First-principles data

Formula; Symmetry; Case; Theory; Remark; Result
Ti2Ag5; I4/mmm; -0.75% strain applied along the [100] axis; EAM (force field); -; "ΔE vs. the undeformed cell 0.279 meV per atom; uniaxial tensile stress (negative in compression) -0.654 GPa"
delafossite LaCuO2; R-3m; +0.8% (10-10) biaxial strain; r2SCAN+D4; -; "ΔE vs. the undeformed cell 1.371 meV per atom; average in-plane stress (tensile positive) 1.522 GPa"
ordered Bi2S1.5Te1.5; Cm; -3% (0001) biaxial strain; PET-OMat-S+D3(BJ) (machine-learned potential); -; "ΔE vs. the undeformed cell 11.04 meV per atom; average in-plane stress (tensile positive) -1.950 GPa"
orthorhombic Ti3Sn; -; +1.12% shear, axes [100] and [010]; PET-MAD-S 1.6 (machine-learned potential); doubtful: this method may have relaxed the cell to another structure than the given one; "ΔE vs. the undeformed cell 0.079 meV per atom; shear stress 0.096 GPa"
In5AlP4Sb2; Cm; ε = +1% along [010], all other strain components zero; optPBE-vdW; -; "ΔE vs. the undeformed cell 0.786 meV per atom; uniaxial tensile stress (negative in compression) 0.880 GPa"
In7P5As2; I-4m2; +4.5% (100) biaxial strain, out-of-plane dimension fixed; GGA-PBEsol; -; "ΔE vs. the undeformed cell 44.24 meV per atom; average in-plane stress (tensile positive) 5.464 GPa"
In4Ga2Te3Se3; P3m1; +2.4% (0001) biaxial strain; r2SCAN+D3(BJ); -; "ΔE vs. the undeformed cell 8.476 meV per atom; average in-plane stress (tensile positive) 1.801 GPa"
La9Co2NiBi3; P-3m1; -2.4% strain applied along the [1-100] axis; GGA-PBEsol; -; "ΔE vs. the undeformed cell 3.115 meV per atom; uniaxial tensile stress (negative in compression) -1.376 GPa"
Fe7Ni3; C2/m; -1% strain applied along the [001] axis; EAM (force field); -; "ΔE vs. the undeformed cell 0.528 meV per atom; uniaxial tensile stress (negative in compression) -1.115 GPa"
SrAuO2; C2/m; -1% strain applied along the [010] axis; WC; -; "ΔE vs. the undeformed cell 0.716 meV per atom; uniaxial tensile stress (negative in compression) -1.507 GPa"
tetragonal strontium stannate; -; +1.5% (001) biaxial strain; r²SCAN; -; "ΔE vs. the undeformed cell 4.910 meV per atom; average in-plane stress (tensile positive) 4.166 GPa"
Mg2BeZn2Te5; I-4m2; -2.4% strain applied along the [110] axis; r²SCAN; -; "ΔE vs. the undeformed cell 1.981 meV per atom; uniaxial tensile stress (negative in compression) -0.869 GPa"
In3GaAs2Sb2; Fmm2; -1.5% (001) biaxial strain; GGA-PBEsol; -; "ΔE vs. the undeformed cell 3.523 meV per atom; average in-plane stress (tensile positive) -1.154 GPa"
BaMn2Ge2; I4/mmm; +2% (001) biaxial strain, out-of-plane dimension fixed; GGA-PBEsol; -; "ΔE vs. the undeformed cell 7.560 meV per atom; average in-plane stress (tensile positive) 3.006 GPa"
TcCuF6; R-3; +0.75% biaxial strain in the (0001) plane; GGA-PBEsol; -; "ΔE vs. the undeformed cell -0.069 meV per atom; average in-plane stress (tensile positive) 0.290 GPa"
A15 V3Ge; Pm-3n; +0.5% strain applied along the [110] axis; PET-OMAD-S (machine-learned potential); -; "ΔE vs. the undeformed cell 0.174 meV per atom; uniaxial tensile stress (negative in compression) 0.874 GPa"